Simulation summary

Task: estimate the PBEsol result for WC (#187) (WC prototype, [10-10] compression, all other stresses zero).
Answer: true compressive stress at 0.8% compression 5.07 GPa, true compressive stress at 2% compression 13.1 GPa, true compressive stress at 4% compression 27.1 GPa, true compressive stress at 6% compression 42.0 GPa, true compressive stress at 8% compression 58.2 GPa and true compressive stress at 10% compression 74.4 GPa